DFT results

Formula & Symmetry & Theory & Heat of formation [eV atom⁻¹] \\
\hline
orthorhombic Cs2Ba3P4O14 & P212121, No. 19 & DFT-PBEsol & -2.70 \\